Task: estimate the r2SCAN result for YCuS2 (P2_1/c, monoclinic).
Answer: lattice constant a 6.371 Å, lattice constant b 6.989 Å and lattice constant c 6.729 Å